Computed values

Hg2Cd5Te7 in R3m was studied in MACE-MPA-0 (machine-learned potential), where its elastic stiffness coefficient c44 equals 10.62 GPa, its polycrystalline Poisson's ratio ν (Hill average) equals 0.336, its polycrystalline longitudinal elastic wave velocity vl equals 2.915 km s⁻¹, its polycrystalline transverse sound velocity equals 1.448 km s⁻¹ and its Debye temperature from elastic constants equals 145.3 K.
OsLa5Se4 in I4/m was studied in PET-OMat-S (machine-learned potential), where its mean atomic volume equals 28.7 Å³/atom.
Within PBEsol+SOC, VFe5Cu2 in I4/mmm (remark: doubtful) is found to have a magnetic moment of 1.29 Bohr magnetons per atom.
BaCuNiF6 in C2 was studied in PBEsol+DMFT, where its calculated Eg equals 6.67 eV.